Simulation summary

compound, system, theory, shortest bond from adsorbate N to surface Ru [Å], shortest bond from adsorbate O to surface Ru [Å], N-N bond length within the adsorbate [Å], N-O bond length within the adsorbate [Å]
N2O adsorbed on Ru(0001) precovered with 1.3 dmpd per nm², "1.59 nm² cell, dmpd: 2,4-dimethylpentadienyl", rev-vdW-DF2, 1.99, 2.09, 1.38, 1.38